DFT results

Ca₂Ir₂Sn (C2/c) / DFT-r2SCAN / mean Bader atomic volume of calcium: 13.9 Å3 / mean Bader atomic volume of iridium: 29.5 Å3 / mean Bader atomic volume of tin: 25.2 Å3
Ac₂Te₂S (Cmc2₁) / r2SCAN+rVV10 / mean Bader atomic volume of actinium: 27.0 Å3 / mean Bader atomic volume of tellurium: 49.2 Å3 / mean Bader atomic volume of sulfur: 29.4 Å3